formula; space group; case; experiment; theory; remark; result
Mg₃SeTe₂; P3̄m1, No. 164; -; -; AM05; without LO-TO splitting; highest Γ-point phonon frequency 291 cm⁻¹
rock-salt HfC; -; -1.6% biaxial strain in the (001) plane; unstrained HfC (Fm-3m): density = 12.7 g/cm³ (ceramic, 298 K); DFT-PBE; -; "ρ 12.93 g/cm³; avg. NN distance rNN 2.286 Å; smallest first-neighbour distance of hafnium 2.286 Å; distance from hafnium to the furthest atom in its first coordination sphere 2.340 Å; lattice strain Δd/d0 of the (001) planes 0.698 %"
WZr2TaSi4; Pmmm; -; -; DFT-PBE; -; average volume per atom 17 Å3/atom
B2 ScAg; Pm3̄m, No. 221; -; -; DFT-PBE; -; "N(E) within ~0.2 eV of EF 0.865 states/eV per atom; ⟨vF⟩ 4.328 10⁵ m/s; G_VRH 28.22 GPa; isotropic Young's modulus in the Voigt–Reuss–Hill (VRH) scheme 75.88 GPa; single-crystal elastic constant C11 101.2 GPa; single-crystal elastic constant C12 71.44 GPa"
La₂YLuO₆; P3m1, No. 156; at 6 GPa; -; DFT-PBE; -; calculated Eg (direct) 3.586 eV
Y₆AlC₂Pb; P4/mmm, No. 123; -; -; PET-OMAD-S (machine-learned potential); -; single-crystal elastic constant C44 62.68 GPa
Na2Te; Fm-3m; +1.6% uniaxial strain along [111]; -; DFT-PBE; -; total (electronic + ionic) dielectric constant 8
ordered In₀.₅Ga₀.₅As₀.₅Sb₀.₅; Pmm2, No. 25; -1.5% biaxial strain in the (001) plane; -; BLYP; -; calculated band gap 0.0 eV